First-principles data

## NiCoFe₂B₂(110) surface (#42), 3.6 Å slab
GGA-PBE results
mean distance to the nearest neighbour: 1.966 Å
distance between the film's outermost nuclei: 2.520 Å
shortest distance between two atoms: 1.812 Å

## ordered In₂Te₂.₅S₀.₅, two-dimensional structure
GGA-PBE results
mean distance to the nearest neighbour: 2.861 Å
height between the outermost atoms: 6.930 Å
lattice constant a: 4.061 Å
lattice constant b: 7.563 Å
mean distance from S to its 3 nearest neighbours: 2.805 Å
mean distance from Te to its 3 nearest neighbours: 2.934 Å

## NiLaSi(100) surface (#109), 10.5 Å slab
GGA-PBE results
mean distance to the nearest neighbour: 2.560 Å
distance between the film's outermost nuclei: 8.504 Å
shortest distance between two atoms: 2.252 Å

## gamma-titanium aluminide(110) surface (#123), 11.9 Å slab
GGA-PBEsol results
mean distance to the nearest neighbour: 2.770 Å
distance between the film's outermost nuclei: 9.834 Å
shortest distance between two atoms: 2.759 Å

## CrV₃O₄Br₄, two-dimensional structure
GGA-PBE results
mean distance to the nearest neighbour: 2.153 Å
height between the outermost atoms: 5.408 Å
lattice constant a: 6.790 Å
lattice constant b: 7.689 Å
mean distance from V to its 4 nearest neighbours: 2.039 Å
mean distance from Cr to its 4 nearest neighbours: 2.030 Å

## rhombohedral CrCl3 (R-3), sheet, 1 layer
rev-vdW-DF2 results
mean distance to the nearest neighbour: 2.342 Å
height between the outermost atoms: 2.669 Å
lattice constant a: 5.951 Å

## silica (SiO₂) (#20), (110) facet, 13.0 Å slab
r²SCAN results
mean distance to the nearest neighbour: 1.580 Å
distance between the film's outermost nuclei: 11.46 Å
shortest distance between two atoms: 1.525 Å

## ordered GaSe₀.₅S₀.₅ (#156), two-dimensional structure, 3 monolayers
PBE+D3(BJ) results
mean distance to the nearest neighbour: 2.409 Å
height between the outermost atoms: 20.33 Å
mean spacing of the layers: 7.805 Å

## rhombohedral molybdenum diboride(112̄0) surface, 9.0 Å slab
GGA-PBEsol results
mean distance to the nearest neighbour: 1.898 Å
distance between the film's outermost nuclei: 7.670 Å
shortest distance between two atoms: 1.664 Å

## ordered TaW₀.₅Mo₀.₅(010) surface (#71), 4.6 Å slab
GGA-PBEsol results
mean distance to the nearest neighbour: 2.650 Å
distance between the film's outermost nuclei: 2.292 Å
shortest distance between two atoms: 2.543 Å

## NiPt (R-3m), (11-20) surface, 6.7 Å film
LDA results
mean distance to the nearest neighbour: 2.483 Å
distance between the film's outermost nuclei: 5.195 Å
shortest distance between two atoms: 2.409 Å

## rock-salt KCl (Fm-3m), (110) surface, 13.3 Å film
r²SCAN results
mean distance to the nearest neighbour: 3.091 Å
distance between the film's outermost nuclei: 11.05 Å
shortest distance between two atoms: 3.060 Å

## aluminum selenide (Al₂Se₃) (#9), (010) facet, 6.7 Å slab
r²SCAN results
mean distance to the nearest neighbour: 2.386 Å
distance between the film's outermost nuclei: 4.136 Å
shortest distance between two atoms: 2.359 Å

## AlGa₂Sb₃(100) surface (#44), 8.7 Å slab
GGA-PBEsol results
mean distance to the nearest neighbour: 2.646 Å
distance between the film's outermost nuclei: 7.156 Å
shortest distance between two atoms: 2.629 Å

## barium chloride (BaCl₂) (#189), (101̄0) facet, 6.9 Å slab
GGA-PBEsol results
mean distance to the nearest neighbour: 2.972 Å
distance between the film's outermost nuclei: 6.842 Å
shortest distance between two atoms: 2.893 Å

## GeTi₂O₆(001) surface (#5), 5.9 Å slab
GGA-PBEsol results
mean distance to the nearest neighbour: 1.701 Å
distance between the film's outermost nuclei: 5.471 Å
shortest distance between two atoms: 1.639 Å